1. initial complex of ReCl5 with SiH2I2 on the gas-phase ligand-exchange pathway to ReCl4I + SiH2ClI, triplet spin state: ωB97X-V r(Re–Cl) of the scissile bond 2.33 angstrom, MBO of the Re–Cl bond that breaks in the reaction 0.95, r(Si–I) of the scissile bond 2.47 angstrom, MBO of the Si–I bond that breaks in the reaction 1.00, d(Re–I) for the bond formed by the reaction 3.07 angstrom, Mayer bond order of the Re–I bond formed in the reaction 0.43